Simulation summary

Compound, Method, Remark, Static permittivity of the film along the normal
"Pbca HfO2(011) on I41/amd Mo2N(101), which rearranged", r2SCAN+rVV10, this method missed its lab check, 20.0
Pmc21 AlGaN2(010) on Fm-3m TaN(100), r2SCAN+rVV10, this method missed its lab check, 8.76